Computed values

| Crystal | Symmetry | Case | Method | Result |
|---|---|---|---|---|
| alpha-quartz SiO2 | P3221 | C on Si's site next to interstitial O, charge 0, C1 symmetry | r2SCAN | mean distance from C to 4 O neighbours (for the defect's C) 1.388 Å; bond length O-C (the 4th shortest at the defect) 1.407 Å; net spin moment 0 μB |
| alpha-Al<sub>2</sub>O<sub>3</sub> | No. 167 | C<sub>Al</sub>-O<sub>i</sub> associate, q = +1, point group C1 | r2SCAN | mean distance from C to 4 O neighbours (for the defect's C) 1.402 Å; bond length O-C (the 2nd shortest at the defect) 1.401 Å; net spin moment 0 μB |